PBEsol predicts that SnTiHf2O8 (P2) has an electron effective mass of 2.07 mₑ.

PBE predicts that TaScPb2S6 (C2/m) (uniaxially strained by +1% along [100]) (remark: doubtful) has an electron effective mass of 0.45 mₑ.

WC gives 2H-AlP ((11-20)-plane biaxial strain: -1.2%) an electron effective mass of 0.32 mₑ.

PBE predicts that NbTaO5 (P21/m) ((001)-plane biaxial strain: -1.5%) has an electron effective mass of 0.50 mₑ.

r2SCAN gives TiPbO3 (Pm-3m) (in the PbSnO3 lattice) (remark: doubtful) an electron effective mass of 0.79 mₑ.

PBE gives AlY3O6 (R3) an electron effective mass of 0.57 mₑ.

PBE gives Zn2HfSiO6 (R3) an electron effective mass of 0.36 mₑ.

PBEsol predicts that CaCl2 (Fm-3m) (remark: doubtful) has an electron effective mass of 0.77 mₑ.